DFT results

BiSb5Ni6 (space group R32) by PBEsol => density of states N(E) averaged over approximately EF ± 0.4 eV 0.547 states/eV per atom, alloy formation enthalpy from the P63/mmc parent compounds BiNi and SbNi 3.917 meV atom⁻¹
2H-zinc sulphide(11-20) slab, 7.7 Å film by LDA (remark: doubtful: it includes the strain energy of another functional's geometry) => surface energy σ 0.57 J/m^2
LiORb (space group Pnma, orthorhombic) by SevenNet-0 (machine-learned potential) => enthalpy of formation -1.38 eV atom⁻¹
HfNi2Si2(100) slab (space group I4/mmm, tetragonal), 5.6 Å film by PBEsol => density of states N(E) averaged over approximately EF ± 0.2 eV 0.752 states/eV per atom
cadmium telluride (CdTe) (space group C2, monoclinic), point defect Bi_{Cd} (site 2 of 2), under -1.5% of biaxial strain in the (10-10) plane, 1 in 12 by PBE => substitution energy E_sub 1.19 eV
BiInSe3 (space group C2/m, monoclinic) by PET-OMat-S+D3(BJ) (machine-learned potential) => lowest zone-center optical phonon frequency (negative if imaginary) 41.14 cm-1
Br7Cl2Cs3P2 (space group Cm, monoclinic) by r2SCAN => hole eff. mass (directional harmonic avg.) 1.159 m0, alloy formation enthalpy from the P-3m1 parent compounds Cs3P2Cl9 and Cs3P2Br9 1.871 meV atom⁻¹
hcp cadmium(10-11) slab, 7.1 Å film by PBE (remark: doubtful: the cells may differ in a second way, such as a distortion that only some of them made, so their differences needn't come from the stated change) => workfunction 3.89 eV [experiment: Cd (hcp (A3), P63/mmc): work function 3.92 eV (thermionic)]
CoRuTaTi (space group P4mm, tetragonal), point defect Ni_{Co}, 25% Ni by r2SCAN => density of states N(E) averaged over approximately EF ± 0.4 eV 0.580 states/eV per atom, spin polarization P close to the Fermi level 27.82 %, total magnetization of the cell 4.423 Bohr magnetons, maximum local spin moment 1.563 Bohr magnetons
CdSiS3 (space group P3m1), sheet, 1 layer by LDA (remark: doubtful) => workfunction 5.13 eV
N4NbTi2Zr(11-20) slab (space group R3m, rhombohedral), 4.6 Å film by PBE => workfunction 3.29 eV
zinc telluride (ZnTe) by HSE06@PBE => computed width of the largest electronic gap close to EF 2.226 eV, computed highest occupied to lowest unoccupied eigenvalue gap 2.226 eV [experiment: band gap 2.25 eV (cubic, 300 K)]